First-principles data

rhombohedral MgTi$_{2}$C (R-3m), (11-20) surface, 4.6 Å thick by DFT (r2SCAN) → mean distance to the nearest neighbour 2.266 Å, distance between the film's outermost nuclei 3.012 Å, shortest distance between two atoms 1.993 Å
rhombohedral Zr$_{6}$Fe$_{7}$ (R-3m), (10-11) surface, 8.5 Å thick by DFT-PBEsol → mean distance to the nearest neighbour 2.538 Å, distance between the film's outermost nuclei 7.748 Å, shortest distance between two atoms 2.309 Å
monoclinic BiTeS (C2/m), (001) surface, 11.3 Å thick by DFT-PBEsol → mean distance to the nearest neighbour 2.601 Å, distance between the film's outermost nuclei 8.347 Å, shortest distance between two atoms 2.524 Å
orthorhombic LaO$_{3}$ (Cmcm), (100) surface, 10.1 Å thick by DFT (r2SCAN) → mean distance to the nearest neighbour 1.789 Å, distance between the film's outermost nuclei 8.987 Å, shortest distance between two atoms 1.288 Å